PaReCo (Imma) by r²SCAN → modulus of rigidity 16 GPa, tensile modulus 47 GPa
HgAsP (P41212), temperature: 600, bands: hse06, carriers: electrons, doping: 19 by AMSET without the carriers' screening of phonons (r²SCAN's bands fitted to HSE06's, with spin-orbit coupling) → μ_n at 600 K from AMSET 204 cm²/Vs, electron drift mobility along the second-best axis at T = 600 K from AMSET 213 cm²/Vs, relative contribution of polar optical phonons to electron scattering in the pure crystal at 600 K 92 %, 1/τ_POP (electrons, pure crystal, 600 K) 41.7 per ps, electron drift mobility μ computed using AMSET at a carrier density of 10¹⁹ cm⁻³ and 600 K 164 cm²/Vs, AMSET n-type conductivity at 600 K for n = 10¹⁹ cm⁻³ 263 S/cm